Q: What does DD-PBE0 on HSE06 geometries give for a defect pair of a Ga substitutional on Hf and a N substitutional on O in HfZrO4 (Pc) (polar orthorhombic phase, Hf and Zr in alternate (001) planes, charge +3, spin 1/2, on the O site with 1 Hf and 2 Zr at a mean 2.11 Å, about C1 symmetry, nucleus: Zr with 7 O at 2.03 to 2.36 Å, 3.31 Å from the atom with the most spin) (remark: the isotropic part lacks core polarization)?
A: The ⁹¹Zr dipolar hyperfine term T (A∥ = a_iso + 2T) is -1.98 MHz.

Task: estimate the r2SCAN on HSE06 geometries result for a defect pair of a N substitutional on O and a N substitutional on O in ZrSiO4 (I41/amd) (charge -1, spin 1/2, about C1 symmetry, nucleus: Zr with 7 O at 2.12 to 2.35 Å and 1 N at 2.19 Å, 4.77 Å from the atom with the most spin) (remark: this charge is never the stable one; the isotropic part lacks core polarization; in a test radical the isotropic part was over 25% off the all-electron value).
Answer: ⁹¹Zr dipolar hyperfine term T (A∥ = a_iso + 2T) -2.33 MHz

Q: What does hybrid DFT (HSE06) give for a defect pair of a Ti substitutional on Zr and the O self-interstitial in monoclinic ZrO2 (P21/c) (charge -1, spin 1/2, about C1 symmetry, nucleus: Zr with 7 O at 2.06 to 2.28 Å, 3.2 Å from the atom with the most spin) (remark: this charge is never the stable one; the isotropic part lacks core polarization)?
A: The ⁹¹Zr dipolar hyperfine term T (A∥ = a_iso + 2T) is 0.25 MHz.